Calculated properties

crystal & system & functional & remark & Bader charge on the reacting In atom in the transition state [e] & Bader charge on the reacting P atom in the transition state [e] & Bader charge on the reacting Si atom in the transition state [e] & Bader charge on the reacting H atom in the transition state [e] \\
\hline
clean InP(110) slab & reaction SiH4(g) → SiH3* + H* (dissociative adsorption; SiH3 goes to the P atom and H to the In atom) at two top atoms that face each other across a trough (bare In and bare P), cell area 1.47 nm² & r2SCAN+rVV10 & charges from the smooth valence density & 0.94 & -1.10 & 2.43 & -0.43 \\